r²SCAN gives CdZnP4 (Cc) a formation energy of -0.21 eV/atom.